DFT results

Task: estimate the DFT (r2SCAN) result for Ti19Ge4N16 [R-3m].
Answer: E_form -1.7 eV per atom

Q: What does hybrid DFT (HSE06) give for LaMn3(IO3)(SeO3)7 [P1]?
A: The theoretical bandgap is 2.4 eV.

Task: estimate the hybrid DFT (HSE06) result for BaInI3 [Pnma].
Answer: theoretical lowest direct bandgap 3.69 eV

Q: What does DFT (r2SCAN) give for BaSr3O4 [Pm-3m]?
A: The bulk elastic modulus is 88 GPa.

Q: What does BEEF-vdW against the same mixture give for ErPt2 [Fd-3m] (compare: mixture)?
A: The formation energy from competing phases (BEEF-vdW) is 88 meV atom⁻¹.

Q: What does r2SCAN+rVV10 give for Tl2V3HS6 [P6_3/mcm]?
A: The largest atomic magnetic moment is 0.76 μB, the net magnetization is 0.00 T, the Fermi-level spin polarization magnitude is 0.00 % and the FM stabilisation energy against the most favourable competing order is -22.7 meV per magnetic atom.

Task: estimate the DFT (r2SCAN) result for Ba3Ta3O10 [C2/m] (no spin).
Answer: E_form -3.2 eV per atom

Q: What does DFT (r2SCAN) give for TlNbO3 (thallium niobate) [P1]?
A: The net spin moment is 0.0 μB per atom.